Computed values

G0W0@r2SCAN predicts that lithium metaaluminate (I-42d, no. 122) (gap: G0W0) has a theoretical least direct gap by G0W0, before the exciton of 8.76 eV.